Simulation summary

compound, symmetry, case, functional, remark, result, measured
ZrTeH2, R-3m, -, optB88-vdW, -, ΔEf -0.63 eV/atom, -
wurtzite-stannite Cu2CdSiS4, -, +0.75% uniaxial strain parallel to [010], r²SCAN, -, static dielectric constant κ 9.2, -
Mg2PbSiPAs3, P1, -, r²SCAN, -, hole eff. mass (directional harmonic avg.) 0.249 mₑ, -
Sn5SiAs6, Cm, -, HISS, -, calculated band-gap energy 0.95 eV, -
TiAs (titanium arsenide), P63/mmc, at a pressure of 7.5 GPa, HSE, -, mean atomic volume 16.1 A^3/atom, -
K4SnPbSe2Te2, Pm, -, HSE, -, calculated direct band gap 1.704 eV, -
Ga4Al3N4As3, R3m, -, HSE, -, density of states N(E) averaged over approximately EF ± 0.4 eV 0.052 states/eV per atom, -
Li3VS3Se, R3m, -, HSEsol, -, calculated band-gap energy 2.86 eV, -
Be2SSe, I-42d, -, GGA-PBEsol, -, Debye temperature from elastic constants 545.9 K, -
HfSn3O8, Pmmm, -, r2SCANh, -, calculated direct band gap 3.247 eV, -
BaZnGa, Imm2, -, r²SCAN, -, density of states N(E) averaged over approximately EF ± 0.2 eV 0.495 states/eV per atom; ħω_p (directional average) 2.524 eV; direction-averaged ρλ 36.15 10⁻¹⁶ Ω m², -
Ta2WMoC4, Amm2, -, optB88-vdW, -, mean atomic volume 11.1 A^3/atom, -
C2HgN2Te2, P21/c, -, BEEF-vdW, -, hole eff. mass (directional harmonic avg.) 1.135 mₑ, -
K2AuH5, I4mm, -, GGA-PBEsol, -, Debye temperature from elastic constants 197.5 K, -
Ge2Si, I-4m2, "+4.5% shear, axes [001] and [110]", HSE, -, calculated direct band gap 0.884 eV, -
Sr2LaBiO6, R-3, -, HSE, -, lowest optical-branch frequency at the BZ center (negative for an imaginary mode) 93.11 1/cm, -
Mg4IrCuSn2, P-6m2, -, MS-PBEl, -, ΔEf -0.28 eV/atom, -
YTi2Rh3, P4/mmm, -, LDA, -, ΔEf -0.77 eV/atom, -
hexagonal Ni3In, -, -, LDA, -, mean atomic volume 12.1 A^3/atom, -
Cd4MgS4Se, R3m, +2.4% biaxial strain parallel to (11-20), GGA-PBEsol, without LO-TO splitting, ω_max(Γ) 346 1/cm, -
MgAs2, I4122, at a pressure of 4 GPa, GGA-PBEsol, -, lowest optical-branch frequency at the BZ center (negative for an imaginary mode) 69.35 1/cm, -
Al4CS4, Cmc21, -, GGA-PBEsol, -, "average high-frequency dielectric constant 5.580; n_avg (long-wavelength limit, mean over directions) 2.362", -
ordered Ga0.25In0.75As, P-3m1, "+1.5% shear, axes [1-100] and [0001]", r²SCAN, doubtful, density of states N(E) averaged over approximately EF ± 0.2 eV 0.359 states/eV per atom, -
BaAg2P2, I4/mmm, lattice parameters set to BaCu2P2 values, AM05, -, density of states N(E) averaged over approximately EF ± 0.2 eV 0.463 states/eV per atom, -
Hf4N, Pm-3m, -, GGA-PBEsol, -, mean atomic volume 17.7 A^3/atom, -
TaNb5S6, P-31m, +2% biaxial strain parallel to (0001), MACE-MPA-0 (machine-learned potential), without LO-TO splitting, ω_max(Γ) 371 1/cm, -
Y2HfZn3, C2/m, -, HSE, -, density of states N(E) averaged over approximately EF ± 0.4 eV 0.642 states/eV per atom, -
TiMo2Al9, Fmmm, -, r²SCAN, -, ΔEf -0.38 eV/atom, -
CdZnTe2, R3m, -, HSE, -, calculated band-gap energy 1.63 eV, -
ordered Cd0.25Mg0.75O, Cmmm, -, BEEF-vdW, -, Debye temperature from elastic constants 630.6 K, -
Cd3HgTe4, R3m, +1.5% uniaxial strain along [1-100], AM05, doubtful: the gap is so narrow that the bands may be crossed or inverted, calculated direct band gap 0.065 eV, "Cd0.75Hg0.25Te (alloy, F-43m): optical gap 1.15 eV (film, electrodeposited as x = 0.72, annealed at 300 C with Hg loss, optical absorption)"
NaBaAgVSe4, I-4, -, r2SCAN+rVV10, -, mean atomic volume 26.9 A^3/atom, -